Calculated properties

compound	system	method	remark	result
OH-terminated α-cristobalite SiO₂(101) with 4.9 single Si-OH groups per nm²	band of the Si-O stretch of OH bonded to Si (one mode per cell) at the reacting site after the step La-O-H* + Hf(NMe2)4 → La-O-Hf(NMe2)3* + HNMe2 (earlier: LaCp3 binds at O-H and loses Cp as CpH, then H2O replaces the grafted group's Cp with OH, releasing CpH (twice)), 1.6 nm² surface cell	GGA-PBEsol	such values missed their lab check in r2SCAN+rVV10; another conformer than in r2SCAN+rVV10; other bonds also changed, which the equation doesn't show; the product may have lower forms	harmonic wavenumber 881 cm-1
diamond cubic silicon	pair made of a substitutional S dopant and a substitutional N dopant (S_Si–N_Si), ground-state configuration in each charge state	HSE	-	lowest principal value of the elastic dipole (positive if it expands the crystal) (charge 0) -20.6 eV; middle principal value of the elastic dipole (positive if it expands the crystal) (charge 0) -20.6 eV; highest principal value of the elastic dipole (positive if it expands the crystal) (charge 0) -0.2 eV
a-In-Zn-O (cation ratio In:Zn = 2:1)	O atom (neighbours Zn at 2.05 Å (which has 4 O), In at 2.06 Å (4 O), In at 2.16 Å (6 O), In at 2.24 Å (5 O)), pristine, quenched model 1, 1 eV broadening, energies calibrated against the measured ZnO peak	r2SCAN with half a core hole	not checked against measurements; a learned potential made the glass	peak cross-section of the O K-edge absorption (1st of 3 peaks) 0.73 Mb; peak cross-section of the O K-edge absorption (2nd of 3 peaks) 0.94 Mb; peak cross-section of the O K-edge absorption (3rd of 3 peaks) 1.05 Mb
bare bixbyite-type In₂O₃(111)	reaction InCl3(N2H4)* + N2H4(g) → InCl3(N2H4)2* at a top In atom (originally bonded to 5 O), 1.78 nm² supercell	rev-vdW-DF2//r2SCAN+rVV10	not checked against measurements; a state may be metastable	reaction energy of the ligand's uptake -1.50 eV